We ran r2SCAN meta-GGA on a Zn atom (bonded to 4 O; 3.42 Å from the defect) at interstitial H (charge -1; as H on metal; nearest metals In at 1.8 Å, Zn at 2.3 Å, In at 2.8 Å, Zn at 3.0 Å and Zn at 3.1 Å) in a-InGaZnO (In:Ga:Zn = 4:2:3) (remark: not checked against measurements; a learned potential made the glass; usually not the lowest form at this charge; without the cell's charged background, about 0.2 eV higher per unit of positive charge; with the core hole its sign may differ) and found that its Zn 1s binding energy shift in the initial-state approximation, relative to the Zn mean in the pristine film is -0.22 eV and its initial-state contribution to the Zn 1s binding energy shift, referenced to the same atom with no defect present is -0.04 eV. We ran HSE06 hybrid DFT on an O atom (bonded to 3 Hf at 2.08 to 2.22 Å; 3.9 Å from the defect's centre; 1.7 Å into the amorphous HfO2 from the interface) at an O vacancy with 2 N in place of 2 O beside it (charge 0; 1.1 Å into the amorphous InGaZn4O7 from the interface) in a stack of bilayer of a-HfO2 on top of a-InGaZn4O7 (remark: one small model of the interface; includes a wider rearrangement of the stack) and found that its q_O (IAO, ground state) is -0.82 e. We ran harmonic transition-state theory on RPBE//rev-vdW-DF2 on the surface dissociation step HCO* + * → CO* + H* on Al/Co-terminated CoAl(110) (remark: the saddle is mainly another motion than the bond's breaking) and found that its lg(k_fwd/s⁻¹) at 200 °C is 7.9, its lg(k_fwd/s⁻¹) at 300 °C is 8.9, its lg(k_fwd/s⁻¹) at 400 °C is 9.5 and its log10 of the site-normalized backward rate constant in s⁻¹ at unit coverages, 300 °C is -5.3. We ran r²SCAN+rVV10//rev-vdW-DF2 on Cu9Al4 (space group P-43m) (remark: not checked against measurements) and found that its harmonic formation free energy at 200 °C is -0.231 eV per atom, its harmonic formation free energy at 300 °C is -0.232 eV per atom and its harmonic formation free energy at 400 °C is -0.232 eV per atom.